Calculated properties

Task: estimate the DFT (r2SCAN) result for YNbF$_{6}$ in P312, trigonal.
Answer: formation energy per atom -3.7 eV per atom

Task: estimate the DFT (r2SCAN) result for Sc$_{2}$Mn$_{5}$ in C2, monoclinic.
Answer: formation energy per atom -0.1 eV per atom

Task: estimate the r²SCAN+U result for NiMoO$_{3}$ in P2$_{1}$/m, monoclinic.
Answer: formation energy per atom -1.6 eV per atom

Q: What does r²SCAN+rVV10 give for ScSbF$_{6}$ in P4$_{2}$/mcm, tetragonal?
A: The formation energy per atom is -3.3 eV per atom.

Task: estimate the DFT (r2SCAN) result for Y$_{2}$Cu$_{3}$ in Cmcm, orthorhombic.
Answer: formation energy per atom -0.2 eV per atom

Q: What does DFT (r2SCAN) give for FeCoAl$_{3}$ in R3m, rhombohedral?
A: The formation energy per atom is -0.3 eV per atom.

Task: estimate the DFT (r2SCAN) result for B$_{6}$Se in R$\bar{3}$m, rhombohedral.
Answer: formation energy per atom -0.1 eV per atom

Task: estimate the DFT (r2SCAN) result for K6OSe2 in Cmce.
Answer: formation energy per atom -1.2 eV per atom

Task: estimate the r²SCAN+rVV10 result for zinc-blende CdTe in F-43m.
Answer: formation energy per atom -0.5 eV per atom
Measurements on it find a formation enthalpy of -102.5 kJ/mol (ZnS type, 298 K).

Task: estimate the r²SCAN+U result for CrTiMoO$_{6}$ in Cmmm, orthorhombic.
Answer: formation energy per atom -2.5 eV per atom

Task: estimate the r²SCAN+rVV10 result for MoSe$_{4}$ in P2$_{1}$, monoclinic.
Answer: formation energy per atom -0.4 eV per atom

Task: estimate the DFT (r2SCAN) result for NbPdZn$_{2}$ in P4/mmm, tetragonal.
Answer: formation energy per atom -0.3 eV per atom

Task: estimate the r²SCAN+rVV10 result for BiZn$_{2}$RhO$_{5}$ in Cm, monoclinic.
Answer: formation energy per atom -1.3 eV per atom

Q: What does r²SCAN+rVV10 give for YMo$_{2}$N$_{5}$ in C2, monoclinic?
A: The formation energy per atom is -1.0 eV per atom.

Task: estimate the DFT (r2SCAN) result for Sc$_{6}$MnNi in P2$_{1}$/m, monoclinic.
Answer: formation energy per atom -0.1 eV per atom

Task: estimate the DFT (PBEsol) result for Ca$_{2}$LuBe$_{2}$Si$_{3}$ in Cmcm, orthorhombic.
Answer: formation energy per atom -0.4 eV per atom

Task: estimate the DFT (r2SCAN) result for Na$_{6}$Ag$_{6}$ClF$_{23}$ in Cm, monoclinic.
Answer: formation energy per atom -1.9 eV per atom

Q: What does DFT (r2SCAN) give for Sr$_{3}$CoNbN$_{4}$ in P2$_{1}$2$_{1}$2$_{1}$, orthorhombic?
A: The formation energy per atom is -0.9 eV per atom.

Task: estimate the r²SCAN+U result for Ni2InGaO5 in C2/m.
Answer: formation energy per atom -1.7 eV per atom

Task: estimate the DFT (r2SCAN) result for V$_{4}$MnFe$_{2}$ in I4/mmm, tetragonal.
Answer: formation energy per atom -0.1 eV per atom

Q: What does DFT (r2SCAN) give for Nb3MnC in P4/nmm?
A: The formation energy per atom is -0.2 eV per atom.

Task: estimate the r²SCAN+rVV10 result for Sr$_{3}$RuSb$_{3}$ in P1, triclinic.
Answer: formation energy per atom -0.9 eV per atom

Task: estimate the DFT (r2SCAN) result for SrTaSO$_{7}$ in P$\bar{1}$, triclinic.
Answer: formation energy per atom -2.5 eV per atom

Task: estimate the r²SCAN+U result for Ni$_{3}$WO$_{6}$ in R3, rhombohedral.
Answer: formation energy per atom -1.6 eV per atom